Computed values

crystal & system & method & remark & result \\
\hline
heavily germanium-doped InP (F-43m, 1.2×10²¹ dopant atoms/cm³ on 6.25% of the phosphorus sites) & ordered neutral dopants, r2SCAN+rVV10 lattice parameters of the pristine host, spin-orbit coupling neglected & HSE06 on r2SCAN geometries & not checked against measurements & shift on doping of the lowest level into which the valence band edge splits -0.627 eV; spectral weight of the lowest level into which the valence band edge splits 14 %; shift on doping of the second-lowest level into which the valence band edge splits 0.293 eV; spectral weight of the second-lowest level into which the valence band edge splits 84 % \\
Ir(111) with 1.0 Br/nm² on the terrace & etch step *IrBr2 + *Br → IrBr3(g) (the Ir is an adatom, and takes Br from the terrace), 1.02 nm² surface cell & r2SCAN+rVV10 & the open-shell product is less sure & zero-point correction to the reaction energy (to the separated products) -0.03 eV \\